formula & theory & remark & result \\
\hline
the reaction SiF3I* → SiF2I* + F* on Si-terminated MnP-type RhSi(011) (axes b < a < c) & RPBE//rev-vdW-DF2 & further bonds break past the saddle; the reactant is unbound in this method, so this means little & forward barrier Ea,fwd, referenced to the adsorbed reactant 0.92 eV \\
dissociation of AsOI₂ into AsI₂ and O in the gas phase & r2SCAN-D4//ωB97X-D3(BJ) & not checked against measurements & D_0 3.66 eV \\